Relaxed structures from a DFT study of Cu on Ga's site in GaAs (F-43m)

They can include metastable forms and reference structures, such as a clean host or a free molecule. Learned potentials proposed many of the starting structures, and made any amorphous part.

A periodic cell (As108CuGa107, charge -2), relaxed in HSE06:
216
Lattice="0 0 -17.0037 17.0042 0 0 0 -17.0043 0" pbc="T T T"
Ga 5.669 -11.336 -16.999
Ga 11.335 -5.669 -16.999
Ga 2.804 -14.201 -16.948
Ga 14.201 -2.804 -16.949
As 1.365 -15.634 -15.639
As 7.079 -15.588 -15.589
As 12.777 -15.591 -15.59
As 9.923 -12.756 -15.587
As 15.591 -12.777 -15.59
As 4.256 -12.747 -15.59
As 1.415 -9.923 -15.589
As 7.087 -9.916 -15.586
As 12.756 -9.923 -15.587
As 4.247 -7.08 -15.588
As 9.915 -7.088 -15.586
As 15.588 -7.079 -15.589
As 12.747 -4.256 -15.59
As 1.411 -4.224 -15.593
As 7.08 -4.247 -15.588
As 4.224 -1.411 -15.593
As 9.923 -1.415 -15.589
As 15.633 -1.365 -15.639
Ga 2.8 -16.947 -14.204
Ga 0.056 -14.201 -14.2
Ga 5.662 -14.168 -14.168
Ga 11.353 -14.185 -14.184
Ga 14.185 -11.353 -14.184
Ga 2.836 -11.341 -14.168
Ga 8.505 -11.339 -14.172
Ga 0 -8.502 -14.174
Ga 5.664 -8.498 -14.173
Ga 11.339 -8.505 -14.172
Ga 8.498 -5.664 -14.173
Ga 14.168 -5.662 -14.168
Ga 2.817 -5.649 -14.187
Ga 5.649 -2.817 -14.187
Ga 11.341 -2.836 -14.168
Ga 16.947 -2.8 -14.204
Ga 14.201 -0.055 -14.2
Ga 8.502 0 -14.174
As 9.922 -15.587 -12.756
As 15.59 -15.59 -12.778
As 7.087 -12.752 -12.753
As 12.757 -12.758 -12.758
As 4.251 -9.916 -12.753
As 9.92 -9.92 -12.753
As 15.587 -9.922 -12.756
As 1.416 -7.08 -12.757
As 7.083 -7.083 -12.754
As 12.752 -7.087 -12.753
As 9.916 -4.251 -12.753
As 4.244 -4.245 -12.76
As 1.411 -1.411 -12.78
As 7.08 -1.416 -12.757
As 4.254 -15.589 -12.75
As 1.414 -12.747 -12.748
As 15.589 -4.254 -12.75
As 12.747 -1.414 -12.748
Ga 14.185 -14.185 -11.353
Ga 2.817 -2.817 -11.355
Ga -0.001 0.001 -11.359
Ga 5.667 -16.998 -11.337
Ga 2.836 -14.168 -11.342
Ga 8.505 -14.172 -11.339
Ga 0.005 -11.336 -11.335
Ga 5.667 -11.336 -11.337
Ga 11.342 -11.342 -11.341
Ga 2.831 -8.498 -11.34
Ga 8.502 -8.502 -11.339
Ga 14.172 -8.505 -11.339
Ga 5.661 -5.661 -11.343
Ga 11.336 -5.667 -11.337
Ga 16.998 -5.667 -11.337
Ga 8.498 -2.831 -11.34
Ga 14.168 -2.836 -11.342
Ga 11.336 -0.005 -11.335
As 1.415 -15.588 -9.925
As 7.087 -15.586 -9.917
As 12.756 -15.587 -9.922
As 4.252 -12.752 -9.917
As 9.921 -12.754 -9.92
As 15.587 -12.756 -9.922
As 1.418 -9.916 -9.917
As 7.085 -9.918 -9.919
As 12.753 -9.921 -9.92
As 4.25 -7.083 -9.922
As 9.918 -7.085 -9.919
As 15.586 -7.087 -9.917
As 12.752 -4.252 -9.917
As 1.416 -4.247 -9.924
As 7.083 -4.25 -9.922
As 4.247 -1.416 -9.924
As 9.915 -1.418 -9.917
As 15.588 -1.415 -9.925
Ga 0 -14.175 -8.502
Ga 5.665 -14.172 -8.5
Ga 11.34 -14.173 -8.504
Ga 2.832 -11.339 -8.5
Ga 8.502 -11.338 -8.502
Ga 14.173 -11.34 -8.504
Ga -0.001 -8.502 -8.502
Ga 5.666 -8.502 -8.503
Ga 11.338 -8.502 -8.502
Ga 2.831 -5.664 -8.506
Ga 8.502 -5.666 -8.503
Ga 14.172 -5.665 -8.5
Ga 0 -2.83 -8.503
Ga 5.664 -2.831 -8.506
Ga 11.339 -2.832 -8.5
Ga 2.83 0 -8.503
Ga 8.502 0.001 -8.502
Ga 14.175 0 -8.502
As 4.248 -15.587 -7.082
As 9.917 -15.587 -7.087
As 15.589 -15.589 -7.08
As 1.417 -12.756 -7.082
As 7.084 -12.754 -7.083
As 12.754 -12.754 -7.086
As 4.251 -9.92 -7.084
As 9.919 -9.919 -7.085
As 15.587 -9.917 -7.087
As 1.418 -7.088 -7.089
As 7.085 -7.085 -7.086
As 12.753 -7.084 -7.083
As 4.251 -4.251 -7.089
As 9.92 -4.251 -7.084
As 15.587 -4.248 -7.082
As 1.415 -1.415 -7.081
As 7.087 -1.418 -7.089
As 12.756 -1.417 -7.082
Ga 11.337 -16.999 -5.667
Ga 2.82 -14.185 -5.651
Ga 8.501 -14.173 -5.664
Ga 14.17 -14.17 -5.66
Ga 5.663 -11.342 -5.662
Ga 11.338 -11.338 -5.666
Ga 16.999 -11.337 -5.667
Ga 2.832 -8.505 -5.665
Ga 8.502 -8.502 -5.666
Ga 14.173 -8.501 -5.664
Ga 0.005 -5.669 -5.669
Ga 5.667 -5.667 -5.668
Ga 11.342 -5.663 -5.662
Ga 2.836 -2.836 -5.664
Ga 8.505 -2.832 -5.665
Ga 14.185 -2.82 -5.651
Ga 5.669 -0.005 -5.669
Ga 0.001 -0.001 -5.645
As 12.751 -15.592 -4.254
As 9.918 -12.754 -4.251
As 15.592 -12.751 -4.254
As 7.084 -9.921 -4.251
As 12.754 -9.918 -4.251
As 4.251 -7.087 -4.252
As 9.921 -7.084 -4.251
As 1.414 -4.256 -4.257
As 7.087 -4.252 -4.252
As 4.256 -1.414 -4.257
As 1.414 -15.591 -4.227
As 7.082 -15.587 -4.248
As 4.246 -12.758 -4.247
As 1.417 -9.923 -4.249
As 15.587 -7.082 -4.248
As 12.757 -4.247 -4.247
As 9.922 -1.417 -4.249
As 15.591 -1.414 -4.227
Ga 14.205 -16.952 -2.8
Ga 5.651 -14.185 -2.819
Ga 11.344 -14.17 -2.834
Ga 16.952 -14.205 -2.8
Ga 2.82 -11.353 -2.819
Ga 8.501 -11.34 -2.832
Ga 14.17 -11.344 -2.834
Ga 0 -8.503 -2.83
Ga 5.665 -8.505 -2.832
Ga 11.34 -8.501 -2.832
Ga 2.836 -5.662 -2.836
Ga 8.505 -5.665 -2.832
Ga 14.185 -5.651 -2.819
Ga 0.055 -2.804 -2.803
Ga 5.662 -2.836 -2.836
Ga 11.353 -2.82 -2.819
Ga 2.804 -0.055 -2.803
Ga 8.503 0 -2.83
As 4.226 -15.59 -1.414
As 9.924 -15.589 -1.415
As 15.64 -15.641 -1.364
As 1.414 -12.777 -1.413
As 7.082 -12.756 -1.417
As 12.751 -12.751 -1.413
As 4.248 -9.922 -1.418
As 9.917 -9.917 -1.418
As 15.589 -9.925 -1.415
As 1.415 -7.079 -1.416
As 7.087 -7.087 -1.419
As 12.756 -7.082 -1.417
As 4.254 -4.254 -1.416
As 9.922 -4.248 -1.418
As 15.59 -4.226 -1.414
As 1.365 -1.365 -1.371
As 7.079 -1.415 -1.416
As 12.777 -1.414 -1.413
Ga 14.205 -14.205 -0.053
Ga 2.8 -2.8 -0.057
Ga 8.503 -14.175 0
Ga 0.001 -11.359 0
Ga 11.337 -11.338 -0.005
Ga 2.83 -8.502 -0.001
Ga 8.502 -8.502 -0.001
Ga 14.174 -8.503 0
Ga 5.667 -5.667 -0.007
Ga -0.001 -5.645 -0.001
Ga 8.502 -2.83 -0.001
Cu 0.002 -0.002 0.002
Ga 5.645 0.001 -0.001
Ga 11.359 -0.001 0

A periodic cell (As108CuGa107, charge -1, net moment 1 μB), relaxed in HSE06:
216
Lattice="0 0 -17.0037 17.0042 0 0 0 -17.0043 0" pbc="T T T"
Ga 11.349 -17.001 -17
Ga 11.344 -5.661 -16.998
Ga 0.005 -5.647 -16.998
Ga 8.504 -2.832 -17.002
Ga 14.205 -2.782 -16.957
As 1.393 -15.665 -15.631
As 7.086 -15.588 -15.588
As 12.767 -15.589 -15.586
As 4.237 -12.77 -15.596
As 9.921 -12.753 -15.587
As 15.581 -12.775 -15.601
As 1.413 -9.923 -15.591
As 7.079 -9.922 -15.588
As 12.757 -9.922 -15.588
As 4.247 -7.081 -15.587
As 9.921 -7.086 -15.586
As 15.59 -7.078 -15.588
As 7.088 -4.253 -15.586
As 1.415 -4.223 -15.586
As 12.76 -4.24 -15.585
As 4.253 -1.424 -15.587
As 9.922 -1.416 -15.586
As 15.635 -1.346 -15.587
Ga -0.001 -14.226 -14.214
Ga 5.662 -14.175 -14.174
Ga 11.345 -14.179 -14.179
Ga 14.179 -11.351 -14.18
Ga 2.826 -11.35 -14.178
Ga 8.501 -11.339 -14.173
Ga 0 -8.501 -14.174
Ga 5.66 -8.504 -14.174
Ga 11.34 -8.506 -14.171
Ga 2.823 -5.652 -14.18
Ga 8.501 -5.672 -14.169
Ga 14.171 -5.662 -14.167
Ga 5.668 -2.832 -14.172
Ga 11.335 -2.837 -14.164
Ga 16.96 -2.81 -14.183
Ga 2.823 0.001 -14.184
Ga 8.504 -0.001 -14.17
Ga 14.167 -0.043 -14.173
As 4.25 -15.593 -12.755
As 9.921 -15.586 -12.753
As 15.576 -15.599 -12.76
As 1.407 -12.778 -12.775
As 7.081 -12.755 -12.756
As 12.755 -12.756 -12.756
As 4.244 -9.927 -12.759
As 9.918 -9.921 -12.755
As 15.587 -9.923 -12.759
As 1.416 -7.081 -12.757
As 7.081 -7.089 -12.754
As 12.753 -7.086 -12.753
As 4.25 -4.25 -12.754
As 1.414 -1.424 -12.758
As 7.087 -1.419 -12.751
As 9.916 -4.256 -12.75
As 15.588 -4.256 -12.744
As 12.736 -1.421 -12.736
Ga 2.829 -14.176 -11.344
Ga 8.501 -14.172 -11.34
Ga 14.175 -14.176 -11.341
Ga 5.664 -11.339 -11.34
Ga 11.338 -11.339 -11.34
Ga 17.002 -11.349 -11.349
Ga 2.83 -8.504 -11.343
Ga 8.501 -8.504 -11.337
Ga 14.172 -8.504 -11.338
Ga 5.664 -5.668 -11.339
Ga 11.338 -5.669 -11.334
Ga 17.002 -5.67 -11.333
Ga 2.829 -2.831 -11.339
Ga 8.502 -2.835 -11.333
Ga 14.168 -2.838 -11.335
Ga 0.001 -0.002 -11.346
Ga 5.667 -0.002 -11.337
Ga 11.33 -0.002 -11.327
As 1.415 -15.589 -9.92
As 7.084 -15.587 -9.92
As 12.753 -15.587 -9.918
As 4.247 -12.755 -9.924
As 9.918 -12.753 -9.922
As 15.586 -12.754 -9.919
As 1.415 -9.924 -9.926
As 7.083 -9.921 -9.921
As 12.752 -9.918 -9.921
As 4.248 -7.089 -9.922
As 9.918 -7.086 -9.918
As 15.587 -7.087 -9.916
As 1.417 -4.252 -9.918
As 7.083 -4.254 -9.919
As 12.753 -4.253 -9.913
As 4.25 -1.419 -9.918
As 9.916 -1.419 -9.911
As 15.587 -1.417 -9.92
Ga 0 -14.172 -8.5
Ga 5.664 -14.172 -8.504
Ga 11.337 -14.169 -8.503
Ga 2.83 -11.339 -8.504
Ga 8.501 -11.337 -8.503
Ga 14.171 -11.334 -8.502
Ga 5.666 -8.503 -8.503
Ga 11.338 -8.501 -8.5
Ga 17.002 -8.503 -8.502
Ga 2.833 -5.669 -8.502
Ga 8.503 -5.667 -8.5
Ga 14.173 -5.666 -8.496
Ga 0.002 -2.831 -8.5
Ga 5.668 -2.834 -8.501
Ga 11.341 -2.832 -8.495
Ga 2.833 0 -8.501
Ga 8.501 0.001 -8.502
Ga 14.174 0.001 -8.5
As 4.25 -15.586 -7.084
As 9.917 -15.585 -7.088
As 15.588 -15.586 -7.08
As 1.417 -12.753 -7.083
As 7.082 -12.752 -7.087
As 12.752 -12.749 -7.088
As 4.248 -9.92 -7.086
As 9.918 -9.918 -7.086
As 15.587 -9.914 -7.084
As 1.416 -7.083 -7.08
As 7.085 -7.085 -7.085
As 12.754 -7.083 -7.081
As 4.251 -4.254 -7.086
As 9.922 -4.251 -7.081
As 15.589 -4.245 -7.078
As 1.417 -1.415 -7.082
As 7.091 -1.419 -7.088
As 12.758 -1.415 -7.079
Ga 0.005 -17 -5.653
Ga 11.336 -16.998 -5.668
Ga 2.826 -14.178 -5.659
Ga 8.503 -14.168 -5.67
Ga 14.168 -14.165 -5.666
Ga 5.664 -11.338 -5.667
Ga 11.338 -11.333 -5.667
Ga 17.001 -11.334 -5.668
Ga 2.832 -8.504 -5.664
Ga 8.503 -8.5 -5.666
Ga 14.174 -8.495 -5.661
Ga 0.004 -5.656 -5.655
Ga 5.669 -5.668 -5.666
Ga 11.343 -5.662 -5.661
Ga 2.837 -2.834 -5.665
Ga 8.507 -2.832 -5.663
Ga 14.184 -2.82 -5.65
Ga 5.676 0 -5.674
As 7.089 -15.586 -4.253
As 12.747 -15.582 -4.256
As 4.25 -12.754 -4.25
As 9.916 -12.748 -4.254
As 15.588 -12.747 -4.258
As 7.083 -9.917 -4.252
As 4.249 -7.084 -4.25
As 7.09 -4.252 -4.251
As 4.268 -1.418 -4.266
As 1.418 -15.585 -4.236
As 1.416 -9.921 -4.248
As 12.755 -9.914 -4.249
As 9.923 -7.082 -4.249
As 15.59 -7.075 -4.241
As 1.416 -4.231 -4.234
As 12.76 -4.243 -4.243
As 9.925 -1.415 -4.247
As 15.591 -1.4 -4.227
Ga 14.19 -16.95 -2.81
Ga 5.669 -14.172 -2.833
Ga 11.337 -14.165 -2.837
Ga 16.954 -14.198 -2.818
Ga 2.825 -11.349 -2.826
Ga 8.503 -11.332 -2.834
Ga 14.169 -11.341 -2.835
Ga 0.002 -8.501 -2.827
Ga 5.665 -8.502 -2.832
Ga 11.344 -8.495 -2.83
Ga 2.835 -5.66 -2.831
Ga 8.507 -5.666 -2.831
Ga 14.187 -5.643 -2.816
Ga 0.035 -2.773 -2.785
Ga 5.669 -2.836 -2.835
Ga 11.352 -2.82 -2.82
Ga 2.836 -0.032 -2.835
Ga 8.505 0.002 -2.831
As 4.254 -15.592 -1.429
As 9.923 -15.586 -1.416
As 15.633 -15.623 -1.372
As 1.407 -12.774 -1.424
As 7.088 -12.751 -1.419
As 12.745 -12.747 -1.417
As 4.246 -9.921 -1.418
As 9.92 -9.912 -1.417
As 15.589 -9.924 -1.416
As 1.415 -7.078 -1.414
As 7.087 -7.086 -1.417
As 12.762 -7.075 -1.414
As 4.259 -4.255 -1.415
As 9.925 -4.247 -1.415
As 15.598 -4.214 -1.4
As 7.086 -1.417 -1.417
As 12.774 -1.403 -1.411
As 1.43 -1.337 -1.362
Ga 14.183 -14.2 -0.051
Ga 2.805 -14.214 -0.001
Ga 8.505 -14.171 0
Ga 0 -11.355 -0.001
Ga 5.66 -11.345 -0.003
Ga 11.336 -11.334 -0.004
Ga 2.83 -8.501 0
Ga 8.501 -8.503 -0.001
Ga 14.177 -8.501 0.002
Ga 5.67 -5.669 -0.001
Ga 2.825 -2.811 -0.034
Ga 5.661 -0.001 0
Cu 16.987 -0.023 -0.015

A periodic cell (As108CuGa107, net moment 2 μB), relaxed in HSE06:
216
Lattice="0 0 -17.0037 17.0042 0 0 0 -17.0043 0" pbc="T T T"
Ga 8.502 -14.174 -17.002
Ga 11.333 -11.341 -17.002
Ga 11.336 -5.668 -17
Ga 2.839 -2.831 -17.002
Ga 14.171 -2.833 -17
Ga 5.672 0 -17.002
As 1.414 -15.586 -15.59
As 7.085 -15.586 -15.583
As 12.749 -15.588 -15.583
As 9.917 -12.755 -15.583
As 15.584 -12.753 -15.588
As 4.248 -12.75 -15.593
As 1.415 -9.917 -15.589
As 7.084 -9.915 -15.59
As 12.751 -9.92 -15.586
As 4.251 -7.081 -15.588
As 9.919 -7.083 -15.582
As 15.586 -7.084 -15.586
As 12.753 -4.25 -15.583
As 1.418 -4.248 -15.586
As 7.086 -4.246 -15.583
As 4.254 -1.415 -15.583
As 9.917 -1.415 -15.584
As 15.585 -1.417 -15.582
Ga 2.832 -17 -14.172
Ga 14.163 -17 -14.161
Ga 5.663 -14.165 -14.171
Ga 11.328 -14.176 -14.16
Ga 17.001 -14.169 -14.171
Ga 2.833 -11.335 -14.171
Ga 8.498 -11.333 -14.173
Ga 14.166 -11.338 -14.168
Ga -0.001 -8.501 -14.17
Ga 5.667 -8.499 -14.171
Ga 11.333 -8.504 -14.165
Ga 2.836 -5.664 -14.168
Ga 8.498 -5.662 -14.162
Ga 14.169 -5.667 -14.167
Ga 0.002 -2.831 -14.165
Ga 5.674 -2.825 -14.16
Ga 11.333 -2.83 -14.165
Ga 8.502 0.001 -14.16
As 4.241 -15.581 -12.763
As 1.411 -12.75 -12.756
As 7.079 -12.742 -12.763
As 4.248 -9.913 -12.756
As 9.917 -9.922 -12.751
As 15.584 -9.918 -12.753
As 1.416 -7.081 -12.753
As 7.086 -7.084 -12.75
As 12.751 -7.084 -12.751
As 15.587 -4.249 -12.751
As 1.421 -1.415 -12.75
As 9.906 -15.584 -12.736
As 15.587 -15.588 -12.75
As 12.749 -12.756 -12.749
As 4.254 -4.247 -12.75
As 9.919 -4.24 -12.74
As 7.083 -1.404 -12.736
As 12.741 -1.416 -12.739
Ga 5.679 -16.952 -11.325
Ga 2.832 -14.165 -11.341
Ga 8.451 -14.179 -11.326
Ga 14.166 -14.173 -11.333
Ga 5.663 -11.334 -11.341
Ga 11.328 -11.345 -11.33
Ga 17.001 -11.335 -11.337
Ga 2.833 -8.499 -11.337
Ga 8.502 -8.504 -11.332
Ga 14.167 -8.503 -11.334
Ga 0.001 -5.665 -11.334
Ga 5.671 -5.664 -11.333
Ga 11.335 -5.665 -11.33
Ga 2.844 -2.825 -11.33
Ga 8.508 -2.803 -11.306
Ga 14.167 -2.832 -11.33
Ga 0.002 0 -11.332
Ga 11.303 -0.005 -11.305
As 1.421 -15.586 -9.919
As 7.121 -15.621 -9.883
As 12.748 -15.591 -9.914
As 9.906 -12.769 -9.922
As 15.587 -12.756 -9.918
As 4.24 -12.742 -9.925
As 1.414 -9.915 -9.92
As 7.085 -9.923 -9.919
As 12.749 -9.923 -9.918
As 4.254 -7.084 -9.918
As 9.919 -7.085 -9.917
As 15.587 -7.085 -9.918
As 12.758 -4.256 -9.916
As 1.421 -4.246 -9.918
As 7.09 -4.247 -9.914
As 4.268 -1.404 -9.921
As 15.587 -1.416 -9.917
As 9.894 -1.394 -9.845
Ga 5.678 -14.179 -8.554
Cu 8.479 -16.981 -8.525
Ga 0.002 -14.174 -8.502
Ga 11.304 -14.199 -8.496
Ga 2.831 -11.333 -8.506
Ga 8.502 -11.345 -8.502
Ga 14.164 -11.344 -8.506
Ga 0 -8.501 -8.505
Ga 5.672 -8.504 -8.502
Ga 11.336 -8.503 -8.5
Ga 2.842 -5.662 -8.506
Ga 8.508 -5.662 -8.496
Ga 14.173 -5.67 -8.498
Ga 0.001 -2.833 -8.5
Ga 5.698 -2.803 -8.497
Ga 11.331 -2.83 -8.508
Ga 2.844 0.001 -8.502
Ga 14.164 -0.005 -8.496
As 9.895 -15.659 -7.11
As 4.268 -15.584 -7.098
As 15.587 -15.589 -7.085
As 1.421 -12.755 -7.087
As 7.082 -12.769 -7.098
As 12.742 -12.765 -7.085
As 4.253 -9.922 -7.087
As 9.917 -9.921 -7.087
As 15.586 -9.924 -7.085
As 1.422 -7.083 -7.085
As 7.087 -7.085 -7.085
As 12.755 -7.088 -7.083
As 9.927 -4.253 -7.078
As 15.59 -4.252 -7.083
As 4.264 -4.24 -7.086
As 1.42 -1.415 -7.087
As 7.159 -1.394 -7.111
As 12.754 -1.424 -7.078
Ga 11.33 -16.997 -5.674
Ga 2.844 -14.176 -5.676
Ga 8.508 -14.199 -5.7
Ga 14.167 -14.175 -5.669
Ga 0.002 -11.341 -5.671
Ga 5.674 -11.345 -5.676
Ga 11.333 -11.34 -5.671
Ga 2.839 -8.504 -5.671
Ga 8.504 -8.503 -5.668
Ga 14.171 -8.505 -5.669
Ga 0.003 -5.668 -5.669
Ga 5.674 -5.665 -5.669
Ga 11.338 -5.671 -5.666
Ga 2.839 -2.83 -5.672
Ga 8.496 -2.83 -5.673
Ga 14.172 -2.836 -5.666
Ga 0.001 -0.002 -5.668
Ga 5.7 -0.005 -5.701
As 1.421 -15.588 -4.256
As 7.09 -15.591 -4.256
As 4.255 -12.756 -4.255
As 9.919 -12.765 -4.262
As 15.587 -12.755 -4.253
As 1.418 -9.92 -4.253
As 7.086 -9.923 -4.255
As 12.753 -9.922 -4.251
As 4.253 -7.084 -4.253
As 15.589 -7.086 -4.251
As 1.421 -4.25 -4.252
As 4.265 -1.416 -4.263
As 9.926 -1.424 -4.25
As 12.758 -15.59 -4.246
As 9.921 -7.088 -4.249
As 7.089 -4.256 -4.246
As 12.756 -4.253 -4.249
As 15.59 -1.419 -4.249
Ga 2.843 -17 -2.841
Ga 0.001 -14.172 -2.837
Ga 5.671 -14.173 -2.839
Ga 11.335 -14.175 -2.837
Ga 2.836 -11.338 -2.838
Ga 8.499 -11.344 -2.84
Ga 14.169 -11.339 -2.835
Ga 0.001 -8.503 -2.836
Ga 5.67 -8.503 -2.837
Ga 11.336 -8.505 -2.833
Ga 2.837 -5.667 -2.835
Ga 8.506 -5.67 -2.832
Ga 14.171 -5.669 -2.833
Ga 0.003 -2.833 -2.834
Ga 5.674 -2.832 -2.838
Ga 11.338 -2.836 -2.832
Ga 8.508 -0.005 -2.84
Ga 14.172 -0.004 -2.832
As 4.254 -15.588 -1.418
As 9.919 -15.589 -1.417
As 15.587 -15.588 -1.417
As 1.416 -12.753 -1.421
As 7.086 -12.756 -1.418
As 12.751 -12.755 -1.418
As 4.251 -9.918 -1.42
As 9.919 -9.924 -1.419
As 15.586 -9.919 -1.418
As 1.418 -7.084 -1.418
As 7.086 -7.085 -1.417
As 12.753 -7.086 -1.416
As 9.921 -4.252 -1.414
As 15.589 -4.25 -1.416
As 4.253 -4.249 -1.418
As 1.422 -1.417 -1.419
As 7.088 -1.416 -1.417
As 12.755 -1.419 -1.414
Ga 0 -17.001 0
Ga 2.833 -14.169 -0.003
Ga 14.167 -14.172 0.001
Ga -0.001 -11.336 -0.001
Ga 5.667 -11.335 -0.003
Ga 2.834 -8.501 -0.001
Ga 8.499 -8.501 -0.001
Ga 14.169 -8.503 0.001
Ga 0.001 -5.666 0.001
Ga 5.67 -5.665 0.001
Ga 8.504 -2.833 0.001
Ga 11.336 -0.002 0.001
